compound	system	method	remark	quadrupole coupling C_Q of ¹⁷O [MHz]
non-crystalline InGaZnO4 formed by cooling at 3 kelvin per picosecond	O atom (bonded to 1 Ga and 2 Zn; 3.70 Å from the defect) at an O vacancy holding one H (charge -1; as H on metal; the missing O was bonded to 1 In and 2 Ga; nearest metals Ga at 1.6 Å, In at 1.6 Å, Ga at 2.2 Å, In at 3.1 Å and Ga at 3.6 Å)	LAK on r2SCAN geometries	such values missed their lab check; a learned potential made the glass; metals trap two of the electrons, and in HSE06 such forms are almost never as stable as charge +1	4.86